Computed values

Al$_2$B$_2$P$_3$N [#6] | SCAN (remark: doubtful: it includes the strain energy of another functional's geometry) | energy of mixing from AlBN2 and AlBP2 in the Pmc21 structure 164.9 meV/atom